NiRuIn₂ (P4/mmm); r2SCAN; resistivity times mean free path along worst axis: 18.0 ×10⁻¹⁶ Ω m²
Pt₂Te₃Se (C2/m); r2SCAN+rVV10; volume: 23.9 Å³/atom